DFT results

When an O atom (bonded to 2 In and 2 Zn at 2.02 to 2.27 Å) in amorphous InGaZnO4 (defect-free, quenched sample 5) is calculated with HSE06 on r2SCAN geometries (remark: such values missed their lab check; a learned potential made the glass), the NQCC C_Q for ¹⁷O is 2.65 MHz.